DFT results

Compound  Space group  Method  Result
CuCrTiS4  P2/m  r2SCAN  shortest Ti–S distance 2.37 Å; shortest Cu–S distance 2.39 Å; shortest Cr–S distance 2.40 Å
CsMgZn₃As₂P  #25  HSE06  calculated energy band gap 0.95 eV
AuSn₃Te₄  #160  r2SCAN+rVV10  optical dielectric constant (real part, 633 nm) 12; ε2 at 633 nm 39
Ca3Au2Bi2  Cmmm  r2SCAN+rVV10  L* 77; redness (a*) 0.00; CIELAB b* 12; C* (CIELAB color) 12
Tb4SiBr6  Pbam  r2SCAN+rVV10  shortest Tb–Si distance 2.72 Å; shortest Tb–Br distance 2.89 Å
C16H8Cl2N6NiO4  P-1  r2SCAN+rVV10  single-crystal elastic constant C11 37.2 GPa; single-crystal elastic constant C12 15.0 GPa; single-crystal elastic constant C13 16.0 GPa; single-crystal elastic constant C22 36.9 GPa; single-crystal elastic constant C23 20.3 GPa; single-crystal elastic constant C33 193 GPa
Cu₂Fe₂Ge₄O₁₃  #11  r2SCAN+U shifted to the HSE06 gap  refractive index nb at 589 nm 1.89; refractive index for 589 nm light polarised parallel to the a-axis 1.89; refractive index at 589 nm normal to the ab plane 2.02
YIr₂Al₂  #129  r2SCAN  optical dielectric constant (real part, 633 nm) 1.9; ε2 at 633 nm 24
HfTiIr2Cu2Ga2  P-4m2  r2SCAN  ΔEf -0.56 eV atom⁻¹
La₂PtAu₂  #12  r2SCAN  interband part of Im ε(ω) at a photon energy of 3 eV 11; interband part of Im ε(ω) at a photon energy of 5 eV 7.0
Ba₄Sc₃UO₁₂  #229  r2SCAN  plasma energy ħω_p 0.68 eV; RMS Fermi velocity 0.55 ×10⁵ m/s; electrical resistivity times electron MFP 63.6 ×10⁻¹⁶ Ω m²; spin polarization of the current -100 %
Rb2AgNp3S8  P1  r2SCAN+rVV10  mean Bader effective charge QB of Rb 0.84 e; mean Bader effective charge QB of Ag 0.49 e; mean Bader effective charge QB of Np 2.03 e; mean Bader effective charge QB of S -1.03 e
Hf4SiC2S  P-6m2  r2SCAN  bare Drude plasma energy 3.92 eV; smallest principal Drude plasma energy ħω_p 2.69 eV; first (lowest) plasmon energy 20.64 eV; plasmonic FOM (−Re ε/Im ε) at 633 nm 0.15; opaque-surface solar absorptance α_sol 46 %; luminous transmittance T_lum for a 10 nm thin film 30 %
KTeO₂F  #14  r2SCAN  shortest Te–O distance 1.82 Å; shortest Te–F distance 2.10 Å; shortest K–F distance 2.56 Å; shortest K–O distance 2.62 Å
RaPbTeO6  P312  r2SCAN  principal EFG component Vzz at the Ra site -23.7 ×10²¹ V/m²; (Vxx − Vyy)/Vzz at the Ra site 0.00; principal EFG component Vzz at the Pb site 14.2 ×10²¹ V/m²; (Vxx − Vyy)/Vzz at the Pb site 0.00; principal EFG component Vzz at the Te site 1.47 ×10²¹ V/m²; (Vxx − Vyy)/Vzz at the Te site 0.00
MnS₂O₆F₂  #147  r2SCAN+U+rVV10  valence-band separation Ev1 − Ev2 within the VBM spin channel 0.03 eV